DFT results

formula & space group & case & functional & remark & result \\
\hline
MgNiScTaO6 & R3 & (10-10) surface, against: GaAs & band alignment (HSE06, as a correction to r2SCAN+U) & a learned potential puts a cut that couldn't be used 0.26 J/m² lower & barrier height for electron injection from GaAs (HSE06) 1.73 eV; HSE06 VBO for holes coming from GaAs 2.15 eV; minimum carrier injection barrier from GaAs at the lowest-energy surface in HSE06 1.73 eV \\
Li2CuAsS4 & I-4 & (100) surface & r²SCAN & - & surface energy γ 0.47 J/m² \\
V2TcSi & F-43m & (210) surface & GGA-PBEsol & - & work function 4.21 eV \\
Th2CoSi3 & Fmmm & - & r²SCAN & - & formation energy from the elements -0.79 eV/atom \\